| compound | symmetry | case | method | result |
|---|---|---|---|---|
| Au1 Cu1 In1 Ir1 Sc4 | P2/m, #10 | - | optB88-vdW | density of states N(E) averaged over approximately EF ± 0.4 eV 0.658 states/eV per atom |
| EuCr2As2 | Immm | Ni substituting for Cr, 1 in 16 | r2SCAN meta-GGA | density of states N(E) averaged over approximately EF ± 0.4 eV 1.084 states/eV per atom; spin polarisation near the Fermi level -0.41 %; total magnetic moment per cell 3.194 Bohr magnetons; largest atomic spin magnetic moment 6.862 Bohr magnetons |